Computed values

| Formula | Space group | System | Method | μe (AMSET, 300 K) [cm²/Vs] | Electron drift mobility along the second-best axis at T = 300 K from AMSET [cm²/Vs] | Fröhlich scattering fraction for electrons in the impurity-free crystal at 300 K [%] | Polar optical phonon scattering rate of electrons in the pure crystal at 300 K [per ps] | Electron mobility at n = 10¹⁹ cm⁻³ and 300 K (AMSET) [cm²/Vs] | Electron conductivity σn at 300 K (10¹⁹ electrons/cm³, AMSET) [S/cm] |
|---|---|---|---|---|---|---|---|---|---|
| HgTe6 | C2, no. 5 | temperature: 300, bands: hse06, carriers: electrons, doping: 19 | AMSET without the carriers' screening of phonons (r2SCAN's bands fitted to HSE06's, with spin-orbit coupling) | 109 | 116 | 82 | 31.5 | 97 | 155 |